Simulation summary

crystal & space group & system & functional & remark & result & expt. \\
\hline
3C-SiC & F-43m, #216 & under biaxial strain of -0.5% in the (001) plane & PBE+D3(BJ) & doubtful & orientationally averaged effective hole mass (harmonic average) 0.507 m₀ & unstrained SiC (3C, F-43m): hole mass = 0.45 m_e \\
Li8SnO6 & R-3, #148 & - & DFT (PBE) & doubtful & orientationally averaged effective hole mass (harmonic average) 1.950 m₀ & - \\
InP & - & under uniaxial strain of +1.2% in the [111] direction & PBE+D3(BJ) & - & orientationally averaged effective hole mass (harmonic average) 0.114 m₀ & unstrained InP (zincblende, F-43m): hole mass = 0.6 m_e \\
Li3AgBr4 & Pm-3m, #221 & - & DFT (PBEsol) & doubtful & orientationally averaged effective hole mass (harmonic average) 0.440 m₀; maximum zone-centre phonon frequency ω_max of the modelled cell 174.2 1/cm & - \\
alpha-GeTe & R3m, #160 & under biaxial strain of -1.6% in the (0001) plane & DFT (PBE) & - & orientationally averaged effective hole mass (harmonic average) 0.226 m₀ & GeTe (R3m): hole mass = 0.3 m_e (2e+20 carriers per cm³, density-of-states) \\
cubic CeO2 & - & - & WC & - & orientationally averaged effective hole mass (harmonic average) 1.418 m₀ & - \\
BaAlGeH & P3m1 & -2% biaxial strain in the (0001) plane & LDA (VWN) & doubtful & orientationally averaged effective hole mass (harmonic average) 0.224 m₀ & - \\
Na4H3F & Pm-3m, #221 & - & DFT (PBEsol) & - & orientationally averaged effective hole mass (harmonic average) 1.407 m₀; Hill shear modulus 22.53 GPa; aggregate Young's modulus Y (VRH) 53.90 GPa; maximum zone-centre phonon frequency ω_max of the modelled cell 841.9 1/cm; mixing energy relative to NaF and NaH in the Fm-3m structure 6.944 meV atom⁻¹; Voigt-Reuss-Hill Poisson ratio ν_VRH 0.196 & - \\